Computed values

- BHOC(CH3)(CHC(CH3)(O))* → acac* + BH* on Mo(321), acac: acetylacetonate: rev-vdW-DF2 stretched B-O bond length in the TS geometry (bond breaking) 1.94 angstrom, ν‡ (magnitude of the imaginary frequency, fixed slab) 231 cm^-1, total net Bader charge of the adsorbed species in the TS geometry -1.77 e, change in forward activation energy on including zero-point energy -0.02 eV
- BO* → B* + O* on Rh(111): rev-vdW-DF2 stretched B-O bond length in the TS geometry (bond breaking) 2.10 angstrom, ν‡ (magnitude of the imaginary frequency, fixed slab) 358 cm^-1, total net Bader charge of the adsorbed species in the TS geometry -0.29 e, change in forward activation energy on including zero-point energy -0.02 eV